Calculated properties

When the Rb2PdSe2(100) surface (space group Immm) (5.7 Å slab) is calculated with DFT-r2SCAN (remark: doubtful), the work function is 3.1 eV.
We ran DFT-HSE06 on the CuInSn(110) surface (space group F-43m) (17.8 Å slab) (remark: doubtful: it includes the strain energy of another functional's geometry) and found that its surface formation energy is 0.6 J m-2.
When a neutral Ge vacancy in GeSi7 (space group P-4m2) (64-atom cell) is calculated with DFT-r2SCAN (remark: doubtful), the total spin magnetic moment of the cell is 0.250 μ_B and the highest spin moment of any atom is 0.021 μ_B.
When a neutral native tin interstitial in TaSn2S4Se2 (space group P-3m1) (36-atom simulation cell, with respect to the elemental phases) is calculated with HSE06+D3(BJ) (remark: doubtful: it includes the strain energy of another functional's geometry), the formation enthalpy is 0.1 eV.
When a neutral Au vacancy in BaCaMgAu2 (space group I-4m2) (25-atom cell, from the pure elements) is calculated with SevenNet-0 (machine-learned potential), the formation enthalpy is 1.5 eV.
We ran DFT-HSE06 on K2TeI2Br2 (space group Fmmm) and found that its E_f is -1.2 eV atom⁻¹.
We ran DFT-HSE06 on tellurium on the bromine site (site 2 of 3) in La4AuBr5 (space group C2/m) (1/15 substitution) (remark: doubtful: it includes the strain energy of another functional's geometry) and found that its ΔE_sub is 0.2 eV.
When nickel on the cobalt site in CoAuSn2 (space group P-3m1) (1/9 substitution) is calculated with PET-OMat-S (machine-learned potential), the ΔE_sub is -0.3 eV.
We ran r2SCAN+rVV10 on a neutral V vacancy (site 2 of 2) in VSb2Se4 (space group C2/m) (28-atom cell) and found that its theoretical max. energy gap near EF is 0.241 eV and its theoretical electronic gap between occupied and empty levels is 0.000 eV.
When InGeTe (space group R-3m) is calculated with r2SCAN+D3(BJ), the a is 4.195 Å, the c-axis length is 36.84 Å, the calculated density is 5.591 g/cc, the average nearest-neighbour interatomic distance is 2.657 Å and the average spacing between adjacent layers is 12.28 Å.
We ran DFT-r2SCAN on Ni2InO4 (space group I41/amd) and found that its density of states N(E) averaged over approximately EF ± 0.4 eV is 0.353 states/eV per atom, its spin polarization near EF is 99.17 % and its highest spin moment of any atom is 1.310 μ_B.
We ran DFT-HSE06 on a neutral Xe interstitial in SrPdGe3 (space group I4mm) (25-atom cell, from the pure elements) (remark: doubtful: it includes the strain energy of another functional's geometry) and found that its formation enthalpy is 7.6 eV.
We ran DFT-HSE06 on Pb substituting for Bi in BaCuBiTe3 (space group P-1) (1 in 6) and found that its theoretical max. energy gap near EF is 1.242 eV and its theoretical electronic gap between occupied and empty levels is 0.000 eV.
When the fluorite-type PtSn2(311) surface (5.8 Å slab) is calculated with DFT-r2SCAN, the density of states N(E) averaged over approximately EF ± 0.2 eV is 0.421 states/eV per atom.
We ran DFT-r2SCAN on a neutral rhodium-on-yttrium antisite (9-fold site) in Y5Rh2Pd (space group Fmmm) (32-atom simulation cell, with respect to the elemental phases) and found that its formation enthalpy is 0.5 eV.
We ran DFT-r2SCAN on CdAt3 (space group C2) and found that its theoretical max. energy gap near EF is 1.758 eV and its theoretical electronic gap between occupied and empty levels is 1.758 eV.
We ran PBEsol+D3(BJ) on In6P2As3Sb (space group C2) and found that its theoretical electronic gap between occupied and empty levels is 0.000 eV.
We ran DFT-r2SCAN on W4Mo2C3 (space group Cm) and found that its a is 5.230 Å, its cell length b is 9.039 Å, its c-axis length is 4.744 Å, its calculated density is 14.27 g/cc, its average nearest-neighbour interatomic distance is 2.100 Å and its conventional unit cell angle β is 90.08 deg.
We ran HSE12 on the Mg2Pd4Sn3(001) surface (space group C2/m) (9.1 Å slab) and found that its work function is 4.8 eV.
When V4MoCr3 (space group Pmmm) is calculated with vdW-DF2, the density of states N(E) averaged over approximately EF ± 0.4 eV is 0.978 states/eV per atom.
When the Bi2S3(0001) surface (space group R-3c) (6.2 Å slab) is calculated with r2SCAN+D4, the electron affinity χ is 3.6 eV.
We ran DFT-r2SCAN on P substituting for O (site 1 of 3) in a sheet of AsO2 (1 in 16) and found that its ΔE_sub is 3.4 eV.
We ran vdW-DF-cx on the SrCu3Si2(10-10) surface (space group P63/mmc) (7.0 Å slab) (remark: doubtful: it includes the strain energy of another functional's geometry) and found that its surface formation energy is 1.7 J m-2.
We ran BEEF-vdW on the K2CuNbSe4(010) surface (space group Fddd) (10.0 Å slab) and found that its electron affinity χ is 4.0 eV.